We ran HSE06 ΔSCF on r²SCAN+rVV10 geometries on a surface O atom (bonded to Ge, and to Si of the adsorbate; 0.1 Å above the adsorbate-free surface's top heavy atom) beside the adsorbed product of the step O-H* + SiH2Cl2 → O-SiH2Cl* + HCl on Ge(100)-(2×1), with one OH and one H on each dimer, and every OH on the same side of the row (coverage 0.78 per nm²) (remark: its lab check passed, but had no case like this; the product may have lower forms) and found that its core-level O 1s binding energy (from the vacuum level of the adsorbate-free surface, calibrated to one measured line) is 535.84 eV. We ran PBEsol ΔSCF on r²SCAN+rVV10 geometries on an O atom (bonded to C and Hf, and to Si of the surface) of intact adsorbed Hf(OMe)4 on amorphous SiO2 with 4.1 F per nm² (coverage 0.69 per nm²) (remark: its lab check passed, but had no case like this; one small patch, and a learned potential made the glass; the surface is metastable, as it has a lower form; at best metastable, as a reacted form is lower) and found that its core-level O 1s binding energy (from the vacuum level of the adsorbate-free surface, calibrated to one measured line) is 539.07 eV and its core-level O 1s binding-energy shift (relative to the substrate's own line) is 0.29 eV. When a surface O atom (bonded to H and 2 Hf, and to Hf of the adsorbate; 1.1 Å below the adsorbate-free surface's top heavy atom) beside the adsorbed product of the step O-Hf(NEtMe)3* + H2O → O-Hf(NEtMe)2(OH)* + HNEtMe (earlier: Hf(NEtMe)4 binds at O-H and loses NEtMe as HNEtMe) on amorphous HfO2 with 6.7 OH groups/nm² (surface coverage 0.84 nm⁻²) is calculated with HSE06 ΔSCF on r²SCAN+rVV10 geometries (remark: its lab check passed, but had no case like this; one small patch, and a learned potential made the glass; the product may have lower forms), the core-level O 1s binding energy (from the vacuum level of the adsorbate-free surface, calibrated to one measured line) is 536.75 eV and the core-level O 1s binding-energy shift (relative to the substrate's own line) is 2.40 eV. When an O atom (bonded to C, and to Al of the surface) of intact adsorbed acetic acid on bare, unpassivated (1-102) surface of the α polymorph of Al2O3 (surface coverage 0.82 nm⁻²) is calculated with r²SCAN ΔSCF on r²SCAN+rVV10 geometries (remark: at best metastable, as a reacted form is lower), the core-level O 1s binding energy (from the vacuum level of the adsorbate-free surface, calibrated to one measured line) is 537.07 eV, the core-level O 1s binding-energy shift (relative to the substrate's own line) is 1.06 eV, the initial-state part of the O 1s shift (relative to the substrate's own line) is 0.45 eV and the final-state (screening) part of the O 1s shift (relative to the substrate's own line) is 0.61 eV. We ran PBEsol ΔSCF on r²SCAN+rVV10 geometries on a surface O atom (bonded to H and 3 La, and to Mo of the adsorbate; donating an H bond to Cl; 0.1 Å below the adsorbate-free surface's top heavy atom) beside intact adsorbed MoO2Cl2 on hydroxylated hexagonal La2O3(0001) (10.0 OH/nm²) (surface coverage 0.83 nm⁻²) (remark: its lab check passed, but had no case like this; one of several forms of this termination; the surface is metastable, as it has a lower form; partly dissociated, with a bond stretched by over 18%; a bond of the surface opens; a little less sure, as it converged slowly) and found that its core-level O 1s binding energy (from the vacuum level of the adsorbate-free surface, calibrated to one measured line) is 534.54 eV. We ran r²SCAN ΔSCF on r²SCAN+rVV10 geometries on a surface O atom (bonded to Ga, and to Ga of the adsorbate; accepting an H bond from O; 0.6 Å below the adsorbate-free surface's top heavy atom) beside the adsorbed product of the step O-Ga(NMe2)2* + H2O → O-Ga(NMe2)(OH)* + HNMe2 (earlier: Ga(NMe2)3 monomer binds at O-H and loses NMe2 as HNMe2) on amorphous InGaZnO4 with 6.9 OH groups/nm² (surface coverage 0.86 nm⁻²) (remark: its lab check passed, but had no case like this; one small patch, and a learned potential made the glass; the surface is metastable, as it has a lower form; the product may have lower forms) and found that its core-level O 1s binding energy (from the vacuum level of the adsorbate-free surface, calibrated to one measured line) is 534.96 eV, its core-level O 1s binding-energy shift (relative to the substrate's own line) is 0.41 eV, its initial-state part of the O 1s shift (relative to the substrate's own line) is -0.12 eV and its final-state (screening) part of the O 1s shift (relative to the substrate's own line) is 0.53 eV. We ran r²SCAN ΔSCF on r²SCAN+rVV10 geometries on an O atom (bonded to 2 Si and Ti of the surface) of reacted Mo(CO)6 (split into C6MoO5 (on Si and Ti) and O (on Si and Ti)) on clean C54 TiSi2(001) surface (surface coverage 0.64 nm⁻²) (remark: its lab check passed, but had no case like this; the thin slab distorts; the surface is metastable, as it has a lower form; other products may be lower) and found that its core-level O 1s binding energy (from the Fermi level, calibrated to one measured line) is 531.48 eV. We ran HSE06 ΔSCF on r²SCAN+rVV10 geometries on a surface O atom (bonded to H and 3 Mg, and to C of the adsorbate; donating an H bond to O; 0.3 Å above the adsorbate-free surface's top heavy atom) beside intact adsorbed CF2 on hydroxylated MgO(111) surface with 13.1 bridging OH groups per nm² (surface coverage 1.09 nm⁻²) (remark: its lab check passed, but had no case like this; at best metastable, as a reacted form is lower) and found that its core-level O 1s binding energy (from the vacuum level of the adsorbate-free surface, calibrated to one measured line) is 535.96 eV and its core-level O 1s binding-energy shift (relative to the substrate's own line) is 3.87 eV.